First-principles data

## Zr2Ir (space group I4/mcm), hafnium substituting for zirconium, 1 out of 16
PBEsol results
density of states within about 0.4 eV of the Fermi energy: 1.125 states/eV per atom

## HfSeTe, arsenic substituting for tellurium in a sheet, As doping level: 25%
PBE results
remark: doubtful
density of states within about 0.4 eV of the Fermi energy: 0.262 states/eV per atom

## face-centered cubic palladium
PBEsol results
remark: doubtful
density of states within about 0.4 eV of the Fermi energy: 1.584 states/eV per atom

## HfNbCN (space group P4/mmm)
r2SCAN results
density of states within about 0.4 eV of the Fermi energy: 0.342 states/eV per atom

## D022 tantalum trialuminide (space group I4/mmm), zinc substituting for aluminum (site 1 of 2), Zn doping level: 6.67%
PBE results
density of states within about 0.4 eV of the Fermi energy: 0.213 states/eV per atom

## HfNb2CN2 (space group P-3m1), neutral hafnium vacancy, 24 atoms per supercell
PBE results
density of states within about 0.4 eV of the Fermi energy: 0.289 states/eV per atom

## PtNi3Al4 (space group C2/m), Pb substituting for Pt, 1 in 4
r2SCAN results
density of states within about 0.4 eV of the Fermi energy: 0.335 states/eV per atom

## Cu3Sn (space group P63/mmc), indium substituting for tin, 1 out of 6
PBEsol results
density of states within about 0.4 eV of the Fermi energy: 0.281 states/eV per atom

## WTiC2 (space group R-3m), neutral tungsten vacancy, 28 atoms per supercell
LAK results
density of states within about 0.4 eV of the Fermi energy: 0.274 states/eV per atom

## RuIrO4 (space group Cmmm), neutral iridium vacancy, -1.5% biaxial strain in the (100) plane ({110} in the parent tetragonal cell), 24-atom supercell
PBEsol results
density of states within about 0.4 eV of the Fermi energy: 0.546 states/eV per atom

## AuSn4 (space group C2/c), neutral tin self-interstitial, 30 atoms per supercell
r2SCAN results
density of states within about 0.4 eV of the Fermi energy: 0.403 states/eV per atom

## Li2Zn (space group Cm), neutral lithium vacancy (site 2 of 2), 27 atoms per supercell
PBE results
density of states within about 0.4 eV of the Fermi energy: 0.390 states/eV per atom

## lanthanum hexaboride (space group Pm-3m), neodymium substituting for lanthanum, 1 out of 4
vdW-DF-cx results
density of states within about 0.4 eV of the Fermi energy: 0.130 states/eV per atom

## LiHf2Rh4In (space group R-3m)
PBE results
density of states within about 0.4 eV of the Fermi energy: 0.296 states/eV per atom

## L10 NiFe
PBEsol results
density of states within about 0.4 eV of the Fermi energy: 0.797 states/eV per atom
spin polarisation of the electronic states near the Fermi level: -26.38 %
maximum site-projected spin moment: 2.554 Bohr magnetons
observed: Fe0.5Ni0.5 (alloy, Fm-3m): ordered moment 2.54 μB (single crystal, for Fe, 300 K, disordered, neutron scattering)

## SeS3 (space group Im-3m)
PBEsol+D3(BJ) results
density of states within about 0.4 eV of the Fermi energy: 0.459 states/eV per atom

## Cs3Y3N2 (space group P-62m), neutral cesium vacancy, 24 atoms per supercell
LDA results
density of states within about 0.4 eV of the Fermi energy: 0.897 states/eV per atom

## NbSiC2 (space group P3m1)
AM05 results
density of states within about 0.4 eV of the Fermi energy: 0.420 states/eV per atom

## Pt2GeSi (space group Pm), Al substituting for Si (next to 2 Ge and 6 Pt), 25% Al
WC results
density of states within about 0.4 eV of the Fermi energy: 0.247 states/eV per atom

## Ti7WC4 (space group R3m), Cl substituting for C (next to 6 Ti), 1 in 8
PBEsol results
density of states within about 0.4 eV of the Fermi energy: 0.753 states/eV per atom

## PtAgIrAu3 (space group P4mm)
LDA results
density of states within about 0.4 eV of the Fermi energy: 0.699 states/eV per atom
mixing energy relative to PtAg2Au3 and PtIr2Au3 in the P4mm structure: 70.74 meV per atom

## Hf2ZrAl (space group Pmm2), titanium substituting for aluminum, Ti doping level: 25%
LDA results
density of states within about 0.4 eV of the Fermi energy: 0.992 states/eV per atom

## LaY3Se4 (space group Pm-3m), lutetium substituting for lanthanum, 1 out of 4
r2SCAN results
density of states within about 0.4 eV of the Fermi energy: 0.521 states/eV per atom

## cubic trivanadium silicide
PBEsol results
remark: doubtful: the average over energy may be far from the value at the Fermi level itself, and can even change the other way
density of states within about 0.4 eV of the Fermi energy: 1.171 states/eV per atom